At the RPBE//rev-vdW-DF2 level, scission of surface-bound CH2NC into surface-bound CH2 and CN on the Ni/Si termination of NiSi(111) (remark: not checked against measurements) shows a reaction energy relative to isolated adsorbed species, without coadsorbate interactions of -0.49 eV. At the HSE06 ΔSCF level, a Si atom (bonded to 4 N at 1.68 to 1.82 Å; 0.0 Å from the defect's centre; 6.4 Å into the amorphous Si3N4 from the interface) at a Si dangling bond (backed by three N) (charge +1; 6.4 Å into the amorphous Si3N4 from the interface) in a stack of SiO2/Si3N4 (remark: atoms' shifts narrowly missed their lab check; one small model of the interface; the frozen core made Si's shifts 12% too large in test molecules) shows an EB(Si 2p, with defect) − EB(Si 2p, same atom without defect) of 1.43 eV. At the PBE0-D3(BJ)/SMD//B3LYP-D4 with no outer waters level, the aqueous conversion of [WO3(H3SiO4)]⁻ (tetrahedral, singlet, ligand bound by 1 O, protonated at O ×3) to [WO2(H3SiO4)(OH)2]⁻ (square pyramidal, singlet, ligand bound by 1 O, protonated at O ×3) (balanced by liquid water; ligand, in any protonation state: silicate) (remark: not checked against measurements) shows a ΔG° at 25 °C of 14.3 kJ/mol. According to DD-r²SCAN, a substitutional Mg impurity in silicon (Si) (total spin moment of 1 μB in the -1 charge state and 0 μB in the -2 charge state) (remark: such values missed their lab check) has an emission FWHM at 0 K for electron capture in charge state -1 of 0.15 eV.